At the optB88-vdW//rev-vdW-DF2 level, the elementary step SiH(CH3)3* → SiH(CH3)2* + CH3* on Mo(110) at an Br precoverage of 5.3 nm⁻² (1.12 nm² surface supercell) (remark: the same calculation in rev-vdW-DF2 missed its lab check on clean surfaces' barriers; the layer rearranges into a higher form than its reference, and a lower one may exist; any barrier to entering the layer is left out; only an estimate, as no saddle converged) shows a transition-state level on the energy profile, with the gas-phase reactant as zero of 0.30 eV.